Calculated properties

harmonic transition-state theory on r²SCAN+rVV10//rev-vdW-DF2 predicts that HCOOH(ads) → COOH(ads) + H(ads) on acetylacetonate-covered Rh(111) (1.9 ligands/nm²) (1.57 nm² cell, acac: acetylacetonate) (remark: the same calculation in rev-vdW-DF2 missed its lab check on clean surfaces' barriers; any barrier to entering the layer is left out; the slab's lower magnetic state isn't used) has a log10 of the reaction probability per collision from the gas (300 °C, if the layer doesn't block it) of 0.0.
harmonic transition-state theory on rev-vdW-DF2 predicts that RuCl4* → RuCl3* + Cl* on Al-terminated RuAl(100) with 14.9 Al/nm² preadsorbed (cell cross-section 1.07 nm^2) (remark: this method missed its lab check on clean surfaces' barriers; the saddle has no imaginary mode on a rigid slab; the layer is metastable; the saddle is mainly another motion than the bond's breaking; may be too fast, as any rise to the separated fragments isn't counted) has a log10 of the reaction probability per collision from the gas (300 °C) of 0.0.